Computed values

With DFT-r2SCAN, we obtain for YSc$_2$Au$_4$Zn intermetallic (R$\bar{3}$m, no. 166) an energy of formation of -0.75 eV/atom.